First-principles data

| formula | space group | case | functional | remark | result |
|---|---|---|---|---|---|
| B2 RhGa | Pm3̄m | r2SCAN-optimized geometry | r2SCAN + SOC | - | ⟨vF⟩ 8.08 ×10⁵ m/s |
| gaseous MoHF3⁻ | - | quartet, anion of: trifluorohydridomolybdenum | ωB97X-D3(BJ) | - | q_Hirshfeld(Mo) 0.42 e; q_Hirshfeld(H) -0.20 e; per-atom F Hirshfeld charge -0.41 e; Hirshfeld ρs(Mo) 2.65; Hirshfeld ρs(H) 0.04; spin population (Hirshfeld) of each fluorine atom 0.11 |
| hydroxylated monoclinic HfO2(-111), with 2.3 terminal OH and 2.3 bridging OH per nm² | - | surface Hf atom (bonded to 6 O, and to N of the adsorbate; 1.7 Å below the adsorbate-free surface's top heavy atom; one of 2 alike) beside the adsorbed product of the step O-Hf(NEtMe)3* → O-Hf(NEtMe)(NMeCHMe)* + HNEtMe (earlier: Hf(NEtMe)4 binds at O-H and loses NEtMe as HNEtMe), coverage 0.76 per nm² | HSE06 ΔSCF on r2SCAN+rVV10 geometries | its lab check passed, but had no case like this; the product may have lower forms; less sure, as electrons probably drifted into a level that the hole pulls down; less sure for a transition metal in a compound | Hf 4f7/2 CLS relative to the substrate component -0.11 eV |
| CCCHCC on Ru(101̄1) | - | - | optB88-vdW//rev-vdW-DF2 | the same calculation in rev-vdW-DF2 missed its lab check | formation energy (reference species: CH₄(g), H₂(g)) 5.60 eV |
| amorphous In-Ga-Zn oxide (In:Ga:Zn = 1:3:6) | - | H atom (neighbours Ga at 1.61 Å (which has 4 O), Zn at 1.81 Å (4 O); nearest O at 2.32 and 2.48 Å) at an O vacancy holding one H (charge 0; as H on metal; the missing O was bonded to 1 Ga and 3 Zn; nearest metals Zn at 1.5 Å, Ga at 2.1 Å, Zn at 2.6 Å, Zn at 3.1 Å and Ga at 3.2 Å) | HSE06 on r2SCAN geometries | a learned potential made the glass; this form is never the stable one in HSE06 | l = 0 component of the spin population in the atom's PAW augmentation sphere 0.002 electrons |
| two-atom system of uncharged P and Nb in free space | - | different orbitals for different spins, lowest state found | scalar-relativistic r2SCAN | spin-contaminated, so the true ground state's may differ | number of excess majority-spin electrons at a distance of 1.2 Å 0.00 |
| an isolated pair of neutral F and Au atoms | - | lowest electronic state found, classical scattering by the repulsive part of the potential, by centre-of-mass energy | scalar-relativistic MP2 | not checked against measurements | momentum-transfer cross section at 100 eV 3.20 Å²; momentum-transfer cross section at 300 eV 1.98 Å²; momentum-transfer cross section at 1000 eV 1.04 Å²; momentum-transfer cross section at 3000 eV 0.511 Å² |
| Ta(NH₂)Cl₅(ads) → Ta(NH)Cl₅(ads) + H(ads) on ε-TaN(101̄1) (N termination) | - | - | RPBE//rev-vdW-DF2 | - | activation energy from the adsorbed reactant 0.59 eV |